bare monoclinic WO3(001), etch step COF2(g) → COF (on 1 O) + F (on 1 W) (COF2 breaking its C-F bond), 1.08 nm² cell
functional: RPBE//r2SCAN+rVV10
remark: not checked against measurements; a higher saddle may lie on the way
barrier height measured from the adsorbed state: 1.43 eV
relative energy of the transition state, with the separated reactants as zero: 1.58 eV
barrier height for the reverse reaction: 0.34 eV
overall barrier (largest rise from any state to a later one): 1.58 eV

GaP [F-43m], intrinsic stacking fault on (111), under 2% compressive biaxial strain in the plane
functional: PBEsol on r2SCAN geometries
electron potential energy discontinuity at the fault, positive if higher on the cation-face side: -0.021 eV

ZnCl2 adsorbed on α-cristobalite SiO2(101) with 4.9 × 10¹⁴ single silanols per cm², associative (non-dissociative) adsorption at 0.61 nm⁻²
functional: rev-vdW-DF2//r2SCAN+rVV10
remark: the same calculation in r2SCAN+rVV10 missed its lab check
adsorption energy, defined as E(adsorbate/surface) − E(surface) − E(free adsorbate): -1.07 eV

Ru5Si3 [Pbam]
functional: RPBE//rev-vdW-DF2
remark: not checked against measurements
free energy of formation at 200 °C from harmonic phonons: -0.440 eV per atom
free energy of formation at 300 °C from harmonic phonons: -0.443 eV per atom
free energy of formation at 400 °C from harmonic phonons: -0.446 eV per atom

(530)-oriented MoSi2 surface, C11b structure, unreconstructed, vicinal to (110)
functional: LDA on rescaled PBEsol geometries
remark: not checked against measurements
work function φ: 4.71 eV

AlFI + I⁺ + 2e⁻ channel in the electron ionization of gas-phase AlFI2
functional: PBE0-D3(BJ)//ωB97X-D3(BJ)
remark: not checked against measurements
thermodynamic threshold (T = 0 K): 13.70 eV

(0001)-oriented β-Si3N4 with 6.0 NH2 and 6.0 NH surface species per nm², band of the symmetric N-H stretch of hydrogen-bonded NH2 bonded to Si (one mode per cell) at the reacting site before the step N-MoCl4* + NH3 → N-MoCl3(NH2)* + HCl (earlier: MoCl5 binds at N-H and loses Cl as HCl; one surface proton had also moved), 1.5 nm² supercell
functional: r2SCAN+rVV10
remark: such values missed their lab check in r2SCAN+rVV10
harmonic frequency ω: 3469 cm⁻¹
harmonic frequency with H replaced by D: 2510 cm⁻¹

splitting of a free WSF molecule into neutral WF and S fragments
functional: PBE0-D3(BJ)//ωB97X-D3(BJ)
remark: not checked against measurements
BDE(0 K): 5.61 eV

clean (110)-oriented GaAs surface, C atom (in CH3; bonded to 3 H, and to Ga of the surface) of reacted GaMe3 (split into C2H6Ga (on As) and CH3 (on Ga)), areal coverage of 0.74 per square nanometer
functional: HSE06 ΔSCF on r2SCAN+rVV10 geometries
remark: its lab check passed, but had no case like this; other products may be lower
E_B(C 1s) (adsorbate-free surface E_vac = 0, calibrated to one experimental line): 288.01 eV

a free-standing (001) film of 6 cation layers cut from polar orthorhombic (Pca21) HfO2, polar axis c, 1×2 cell, with 2 × (OH⁻ added on the positive face and H⁺ added on the negative face) per 52 Å² cell
functional: r2SCAN+rVV10
remark: not checked against measurements; rough, as the bare film leaves this phase
formation energy per pair of surface charges from the clean film and H2O (negative when energetically favoured): -1.352 eV

amorphous 1:3:2 indium-gallium-zinc oxide, In atom (with a share of the trapped electrons; neighbours O at 2.07, 2.18, 2.26 and 2.29 Å; nearest metal Ga at 2.70 Å; 1.71 Å from the defect) at an O vacancy (charge 0; the missing O was bonded to 2 In and 1 Ga; nearest metals Ga at 1.6 Å, In at 1.7 Å, In at 2.2 Å, Zn at 2.7 Å and Ga at 2.7 Å)
functional: HSE06 on r2SCAN geometries
remark: such values missed their lab check, which had only other elements; a learned potential made the glass
¹¹⁵In quadrupolar coupling constant C_Q: 408 MHz
electric field gradient asymmetry parameter: 0.34

PH3 on fluorinated cubic bixbyite Y2O3(111) with F_br at 3.1 nm⁻², associative (non-dissociative) adsorption at 0.52 nm⁻²
functional: rev-vdW-DF2//r2SCAN+rVV10
remark: not checked against measurements
adsorption energy, defined as E(adsorbate/surface) − E(surface) − E(free adsorbate): -0.53 eV

the reaction SiCl2N(C(CH3)(NCH3))(CH3)* → Me-amd* + SiCl2* on Co/Si-terminated CoSi(100), Me-amd: N,N'-dimethylacetamidinate
functional: optB88-vdW//rev-vdW-DF2
remark: the same calculation in rev-vdW-DF2 missed its lab check
forward barrier E_a,fwd, referenced to the adsorbed reactant: 0.53 eV

amorphous InGaZnO4 of low density (4.75 g/cm³), Zn atom (bonded to 4 O; 3.53 Å from the defect) at an O vacancy (charge +2; the missing O was bonded to 1 In, 1 Ga and 1 Zn; nearest metals In at 2.3 Å, Zn at 2.4 Å, Ga at 2.7 Å, Zn at 2.9 Å and Zn at 3.5 Å)
functional: r²SCAN
remark: such values missed their lab check; a learned potential made the glass; includes a lasting rearrangement of the glass
⁶⁷Zn quadrupole coupling C_Q (eQV_zz/h): -23.2 MHz
electric field gradient asymmetry parameter: 0.48

MgCp2 adsorbed on Ru(0001), with a quarter layer of O in hcp hollows (2×2), associative (non-dissociative) adsorption at 0.99 nm⁻²
functional: r2SCAN+rVV10
remark: partly dissociated, with a bond stretched by over 18%
shortest interfacial C-Ru bond, adsorbate C to substrate Ru: 2.31 angstrom
shortest interfacial Mg-O bond, adsorbate Mg to substrate O: 1.97 angstrom
largest adsorption-induced change in Mg-C bond length: 1.217 angstrom
largest C-C bond length change, adsorbed minus free molecule: -0.045 angstrom
largest adsorption-induced change in C-H bond length: 0.024 angstrom

gaseous TiOF, name: fluorooxotitanium
functional: r2SCAN-D4//ωB97X-D3(BJ)
remark: not checked against measurements; an electronic state is unsure
first vertical ionization energy: 8.39 eV
adiabatic ionisation energy: 7.70 eV
vertical electron affinity: 1.38 eV